DFT results

triclinic C10H10O4S2 (P-1), at 2 gigapascals
functional: SCAN
calculated band gap: 2.95 eV

tetragonal Fe4Co3Mn (I4/mmm)
functional: MACE-MPA-0 (machine-learned potential)
modulus of rigidity (Hill average): 91.29 GPa
VRH-averaged elastic modulus E: 234.2 GPa
elastic stiffness coefficient c11: 333.9 GPa
elastic stiffness coefficient c12: 54.74 GPa
elastic stiffness coefficient c13: 149.7 GPa
elastic stiffness coefficient c33: 239.7 GPa

rhombohedral Sn2Cd2SeTe3 (R-3m)
functional: DFT-PBEsol
D(E) averaged from about 0.2 eV below to about 0.2 eV above EF: 0.173 states/eV per atom

tetragonal Mn5CoPd3Pt (P4mm)
functional: DFT-PBEsol
net magnetic moment μ: 2.20 μB per atom

rhombohedral strontium iodide (SrI2) (R-3m)
functional: r2SCAN+D3(BJ)
calculated band gap: 4.13 eV

orthorhombic Ni2MnFe (Pmm2)
functional: MACE-MPA-0 (machine-learned potential)
heat of formation: -0.05 eV per atom

tetragonal Ca7Sb3O2 (I4/mmm)
functional: MACE-MPA-0 (machine-learned potential)
frequency of the lowest Γ-point optical mode (negative values denote imaginary frequencies): 52.59 cm⁻¹

tetragonal Pu3Ga (P4mm)
functional: HSE12s
D(E) averaged from about 0.4 eV below to about 0.4 eV above EF: 0.653 states/eV per atom
largest on-site spin moment: 4.332 Bohr magnetons

monoclinic CuSn2Sb3 (Cc)
functional: PET-OMat-S (machine-learned potential)
remark: without LO-TO splitting
maximum zone-center phonon frequency (no LO-TO splitting): 194 cm⁻¹

GeBiSe3 (R-3)
functional: optPBE-vdW
mean atomic volume: 29.4 Å³/atom

LaNi2SiN (Cmcm)
functional: MACE-MPA-0 (machine-learned potential)
heat of formation: -0.80 eV per atom

rhombohedral LiLa2FeO6 (R-3), -1.5% axial strain in the [0001] direction
functional: PBEsol+SOC
remark: not the ground state
conduction-band effective mass: 1.11 m₀

monoclinic Zn2Sb2O7 (C2/m), -1.2% axial strain in the [001] direction
functional: DFT-HSE06
lattice parameter a: 6.214 angstrom
b lattice parameter: 9.743 angstrom
c: 5.283 angstrom
ρ: 5.056 g cm⁻³
average nearest-neighbor distance: 1.925 angstrom
shortest Sb–neighbor distance in the first coordination shell: 1.894 angstrom

Na3SbO4 (I-43m)
functional: SevenNet-l3i5+D3(BJ) (machine-learned potential)
frequency of the lowest Γ-point optical mode (negative values denote imaginary frequencies): -46.44 cm⁻¹

CoNi2Ga3 (P4/mmm)
functional: SevenNet-0 (machine-learned potential)
frequency of the lowest Γ-point optical mode (negative values denote imaginary frequencies): 91.05 cm⁻¹

MgZnO2 (C2/m), at 4 GPa
functional: DFT-r2SCAN
mean atomic volume: 9.3 Å³/atom